When triclinic PbNiF8 (lead nickel fluoride) in P-1 (without spin polarization) is calculated with PBE, the heat of formation is -1.58 eV atom⁻¹.